Calculated properties

formula & case & method & remark & result \\
\hline
reaction CuI* → Cu* + I* on Al-terminated θ-CuAl2(001) precovered with 19.2 H per nm² & 1.46 nm² cell & harmonic transition-state theory on optB88-vdW//rev-vdW-DF2 & the same calculation in rev-vdW-DF2 missed its lab check on clean surfaces' barriers; the layer rearranges into a higher form than its reference, and a lower one may exist; no saddle was found on the path & log10 of the forward rate coefficient in s⁻¹ at 200 °C 5.5; log10 of the forward rate coefficient in s⁻¹ at 300 °C 6.9; log10 of the forward rate coefficient in s⁻¹ at 400 °C 7.8; log10 of the reverse reaction rate per site in s⁻¹ at unit coverages and 300 °C 7.4; log10(reaction probability per collision from the gas) at 300 °C, site blocking by the layer ignored 0.0 \\
CH–N bond-breaking step HCN* → CH* + N* on Al-terminated D023-ZrAl$_{3}$(110) & - & harmonic transition-state theory on optB88-vdW//rev-vdW-DF2 & the same calculation in rev-vdW-DF2 missed its lab check on barriers & log10 of the forward rate coefficient in s⁻¹ at 200 °C 7.8; log10 of the forward rate coefficient in s⁻¹ at 300 °C 8.8; log10 of the forward rate coefficient in s⁻¹ at 400 °C 9.4; log10 of the reverse reaction rate per site in s⁻¹ at unit coverages and 300 °C -0.9; log10 of the reaction probability per gas-surface collision at 300 °C 0.0 \\
formation of Rh(CH$_{2}$CHCH$_{2}$)$_{2}$* and CH$_{2}$CHCH$_{2}$* from Rh(CH$_{2}$CHCH$_{2}$)$_{3}$* on rhodium (111) precovered with NH at an areal density of 3.8 × 10¹⁴ cm⁻² & 1.57 nm² cell & harmonic transition-state theory on optB88-vdW//rev-vdW-DF2 & the same calculation in rev-vdW-DF2 missed its lab check on clean surfaces' barriers; only an estimate, as no saddle converged; may be too fast, as any rise to the separated fragments isn't counted & log10 of the forward rate coefficient in s⁻¹ at 200 °C 7.5 \\
CH$_{3}$CH$_{2}$OH(a) → CH$_{3}$CHOH(a) + H(a) on the Mo(110) surface with a preadsorbed oxygen density of 10.7 atoms/nm² & 1.12 nm² cell & harmonic transition-state theory on optB88-vdW//rev-vdW-DF2 & the same calculation in rev-vdW-DF2 missed its lab check on clean surfaces' barriers; the layer has a lower arrangement that the search missed & log10 of the forward rate coefficient in s⁻¹ at 200 °C -0.3; log10 of the forward rate coefficient in s⁻¹ at 300 °C 1.8; log10 of the forward rate coefficient in s⁻¹ at 400 °C 3.3 \\